Formula; System; Functional; Remark; Result
Si₃N₄ on the polar planes of Al₀.₂₅Ga₀.₇₅N; "Al atom (bonded to 1 H at 1.76 Å and 4 N at 1.94 to 1.99 Å; bonded to the added H; 4.0 Å into the Al0.25Ga0.75N from the interface at the N face (000-1) of Al0.25Ga0.75N) at interstitial H (charge -1; 4.6 Å into the Al0.25Ga0.75N from the interface at the N face (000-1) of Al0.25Ga0.75N) in a stack"; PBEsol ΔSCF on HSE06 geometries; "atoms' shifts narrowly missed their lab check; one small model of the interface; the frozen core made Al's shifts 12% off in test molecules"; "Al 2p binding energy shift referenced to the average in the interior of defect-free Al₀.₂₅Ga₀.₇₅N -0.49 eV; initial-state term of the Al 2p XPS chemical shift, measured from the mean peak position within the Al₀.₂₅Ga₀.₇₅N layer of the defect-free model -0.42 eV; final-state contribution to the Al 2p binding-energy shift relative to the mean line inside defect-free Al₀.₂₅Ga₀.₇₅N -0.07 eV"
bilayer of a-ZrO₂ on top of a-Al₂O₃; "Al atom (bonded to 4 O at 1.76 to 1.95 Å and 1 Zr at 3.20 Å; 1.8 Å from the defect's centre; 1.0 Å into the amorphous Al2O3 from the interface) at an O vacancy (charge +1; spin moment 1 μB; 0.5 Å into the amorphous Al2O3 from the interface) in a stack"; r2SCAN ΔSCF on HSE06 geometries; "atoms' shifts narrowly missed their lab check; one small model of the interface; the mean of any spin-split line; includes a move of the unpaired electrons, which photoemission may not show; the frozen core made Al's shifts 12% off in test molecules"; Al 2p binding energy shift with respect to the same atom without the defect -0.45 eV
bilayer of a-HfO₂ on top of a-Al₂O₃; "Al atom (bonded to 3 O at 1.84 to 1.85 Å; 1.8 Å from the defect's centre; at the interface) at an O vacancy (charge 0; 0.5 Å into the amorphous HfO2 from the interface) in a stack"; HSE06 ΔSCF; "atoms' shifts narrowly missed their lab check; one small model of the interface; the frozen core made Al's shifts 12% off in test molecules"; Al 2p chemical shift from the average binding energy in the bulk-like region of the amorphous Al₂O₃ in the absence of the defect -0.71 eV
alpha-Al₂O₃; copper interstitial paired with zinc replacing aluminum (Cuᵢ–Zn_Al), charge 0, atom: Al with 6 O at 1.78 to 2.17 Å and 1 Cu at 2.17 Å, 2.2 Å from the defect; HSE06 ΔSCF on r2SCAN geometries; such values missed their lab check, which had only other elements; change in aluminum 2p binding energy from its perfect-crystal value -0.20 eV
Al2O3 on As-terminated In0.5Ga0.5As(001); "Al atom (bonded to 1 F at 1.77 Å, 4 O at 1.94 to 2.29 Å and 1 As at 2.58 Å; bonded to the added F; 1.3 Å into the amorphous Al2O3 from the interface) at an As dangling bond (backed by one Al, one Ga and one In) with added F (charge -2; 0.1 Å into the In0.5Ga0.5As from the interface) in a stack"; HSE06 ΔSCF; "atoms' shifts narrowly missed their lab check; one small model of the interface; the alloy is an ordered stand-in; the passivant doesn't stay bonded at the defect; the defect has rebonded away from its first site; the frozen core made Al's shifts 12% off in test molecules"; Al 2p binding energy shift with respect to the same atom without the defect -0.70 eV